DFT results

At the HSE06 (relaxed in HSE06) level, H_i defect in amorphous In-Ga-Mg oxide, cation ratio In:Ga:Mg = 1:1:1 (site-averaged value) (remark: a learned potential made the glass; not checked against measurements; some of its traps are shallow in r2SCAN, and may ionise in a larger cell) shows an energy of a hydroxyl with two nearby trapped electrons relative to the hydride in charge state -1 of -0.51 eV.

According to r²SCAN, interstitial H in amorphous In-Si oxide (In:Si = 14:1) (mean over sites) (remark: a learned potential made the glass; not checked against measurements; some of its traps are shallow in r2SCAN, and may ionise in a larger cell) has an energy of a hydroxyl with two nearby trapped electrons relative to the hydride in charge state -1 of -0.38 eV.

At the HISS level, H interstitial in amorphous In-Ta-O (In:Ta = 5:1) (site-averaged value) (remark: a learned potential made the glass; not checked against measurements; some of its traps are shallow in r2SCAN, and may ionise in a larger cell) shows an energy of a hydroxyl with two nearby trapped electrons relative to the hydride in charge state -1 of -0.43 eV.

According to HISS, H interstitial in amorphous In-Si-O (In:Si = 5:1) (site-averaged value) (remark: a learned potential made the glass; not checked against measurements; some of its traps are shallow in r2SCAN, and may ionise in a larger cell) has an energy of a hydroxyl with two nearby trapped electrons relative to the hydride in charge state -1 of -0.60 eV.

According to HISS, H_i defect in amorphous In-Sn-Zn oxide, cation ratio In:Sn:Zn = 4:1:1 (site-averaged value) (remark: a learned potential made the glass; not checked against measurements; some of its traps are shallow in r2SCAN, and may ionise in a larger cell) has an energy of a hydroxyl with two nearby trapped electrons relative to the hydride in charge state -1 of -0.38 eV.

At the HISS level, H interstitial in amorphous In-Y-O (In:Y = 5:1) (site-averaged value) (remark: a learned potential made the glass; not checked against measurements; some of its traps are shallow in r2SCAN, and may ionise in a larger cell) shows an energy of a hydroxyl with two nearby trapped electrons relative to the hydride in charge state -1 of -0.27 eV.